crystal & symmetry & system & functional & remark & result \\
\hline
BiOI & - & 2D slab & DFT (PBEsol) & - & hole mass (harmonic mean over directions) 0.467 m_e \\
GaAsO$_{3}$ & R3m, #160 & - & r2SCAN+D3(BJ) & - & hole mass (harmonic mean over directions) 1.600 m_e \\
Al2SSe2 & I41md & at 4 GPa & GLLB-SC & - & hole mass (harmonic mean over directions) 0.471 m_e \\
NaGaO$_{2}$ & R-3m, #166 & in the AgGaO$_{2}$ lattice & r2SCAN meta-GGA & doubtful & hole mass (harmonic mean over directions) 1.267 m_e \\
Mg$_{3}$HfSe$_{2}$Br$_{6}$ & P2$_{1}$/c, #14 & - & DFT (PBEsol) & - & hole mass (harmonic mean over directions) 1.156 m_e \\
BiNbO$_{4}$ & Cmc2$_{1}$, #36 & uniaxial strain ∥ [010]: -2% & r2SCAN meta-GGA & - & hole mass (harmonic mean over directions) 1.485 m_e; energy relative to the unstrained cell 2.388 meV/atom; uniaxial stress, positive in tension -2.462 GPa \\
C$_{18}$H$_{4}$Cl$_{4}$P$_{4}$S$_{4}$ & P-1, #2 & - & r2SCAN+D3(BJ) & doubtful: the cells may differ in a second way, such as a distortion that only some of them made, so their differences needn't come from the stated change & hole mass (harmonic mean over directions) 2.103 m_e \\
TlSbF6 & R-3 & - & PBEsol+U & - & hole mass (harmonic mean over directions) 3.173 m_e \\